Simulation summary

ZrTiSn2S8, sheet, +1% biaxial strain in its plane by DFT-PBE => avg. NN distance rNN 2.520 Å, height difference Δz between the highest and lowest atoms 2.944 Å, d_min(S–first shell) 2.463 Å, d_max from S to its first coordination shell 2.649 Å